Calculated properties

| compound | space group | system | functional | result |
|---|---|---|---|---|
| tetragonal MnNi2In3 | P4/mmm, tetragonal | at 6 gigapascals | DFT-PBEsol | a 3.016 angstrom; cell parameter along the c axis 9.763 angstrom; theoretical density 9.665 g/cm^3; average distance from each atom to its closest neighbor 2.665 angstrom; minimum distance from In to its nearest neighbors 2.645 angstrom; largest In–ligand distance in the first coordination shell 3.138 angstrom |
| monoclinic C2N2S4 | P2_1/c, monoclinic | - | PET-MAD-S 1.6+D3(BJ) (machine-learned potential) | formation energy from the elements 0.29 eV atom⁻¹ |
| V4CrMn3 | P4/mmm | - | PET-OMat-S (machine-learned potential) | frequency of the lowest Γ-point optical mode (negative values denote imaginary frequencies) 91.81 cm⁻¹ |
| PtIrGeSi | Pm | - | SevenNet-0 (machine-learned potential) | polycrystalline shear modulus in the Voigt-Reuss-Hill approximation 27.68 GPa; modulus of elasticity (Hill average) 77.92 GPa; ν_H 0.407; isotropic aggregate V_P 3.720 km/s; shear sound speed (polycrystalline) 1.470 km/s; θ_D from elastic constants 197.6 K |